DFT results

Within GGA-PBEsol, CsRb5O6 in Imm2 is found to have a static relative permittivity of 6.

Within GGA-PBE, Ca2Mg4AsN3 in Cm, no. 8 is found to have an aggregate shear-wave velocity V_S of 3.786 km s⁻¹ and an elastic Debye temperature θ_D of 498.4 K.

A two-dimensional structure of As2S3 was studied in GGA-PBE, where its ionization potential (IP) equals 5.8 eV.

Within GGA-PBE, NaTaO3 in R3c, no. 161 is found to have a mass per unit volume of 6.845 g/cc, an average nearest-neighbor distance of 2.063 Å, a lattice parameter a of 5.550 Å, a c-axis length of 13.74 Å and an average distance between Na and its 6 nearest neighbours of 2.580 Å. Experiment gives NaTaO3 (Pnma) a density of 7.127 g/cm³ (single crystal).